Calculated properties

AgCl3Mg in P-31m, No. 162 by N12 (remark: doubtful) -> directionally averaged hole effective mass (harmonic mean) 1.820 m_e
Zr3Ir in I-42m, (100) surface, 13.3 Å film by DFT (r2SCAN) -> surface energy 1.99 J/m²
Ag3Cu(11-20) surface in P-6m2, No. 187, 8.4 Å thick layer by MS-B86bl (remark: doubtful: it includes the strain energy of another functional's geometry) -> surface energy 0.94 J/m²
Sc3VRu4 in R-3m by DFT (PBEsol) -> density of electronic states g(E) within roughly 0.4 eV on either side of the Fermi level 0.643 states/eV per atom
VW(101) surface in P4/nmm, No. 129, 8.2 Å thick layer by DFT (PBEsol) -> calculated VBM–CBM gap 0.00 eV
Ba2NiO6U in Fm-3m, No. 225 by DFT (PBEsol) -> Voigt–Reuss–Hill shear modulus 56.16 GPa, Young's modulus (Voigt–Reuss–Hill average) 147.2 GPa, c11 202.7 GPa, c12 92.48 GPa, c44 56.87 GPa, highest spin moment of any atom 1.460 μB
Fe4Hf3Zr(110) surface in P4/mmm, No. 123, 4.4 Å thick layer by DFT (r2SCAN) (remark: doubtful) -> density of electronic states g(E) within roughly 0.2 eV on either side of the Fermi level 0.965 states/eV per atom
Cl6K2NaU in Fm-3m, No. 225 by DFT (r2SCAN) -> calculated VBM–CBM gap 1.26 eV
Ca5Mg in P-62m, No. 189, neutral vacant Ca site (Va_{Ca}) (next to 9 Ca and 3 Mg), 36-site supercell by OFR2 -> density of electronic states g(E) within roughly 0.4 eV on either side of the Fermi level 1.085 states/eV per atom
Mg4La2IrCu in Amm2, neutral Ir-on-Mg antisite (next to 1 Cu, 2 Ir, 5 La and 4 Mg), 24-atom cell, from the pure elements by SevenNet-l3i5 (machine-learned potential) -> E_f -0.01 eV
CSi in P3m1, No. 156, substitutional Te impurity at the Si site (Te_{Si}) (site 4 of 5), substituted fraction x = 1/20 by hybrid DFT (HSE06) -> calculated widest band gap in the vicinity of the Fermi level 1.929 eV, calculated gap between the highest occupied and lowest unoccupied levels 0.000 eV; vs measured: undoped CSi (phase not stated): band gap 3.0 eV (indirect)
BiC2SnY4(11-20) surface in P-6m2, No. 187, 7.2 Å thick layer by DFT (r2SCAN) -> vacuum work function 2.51 eV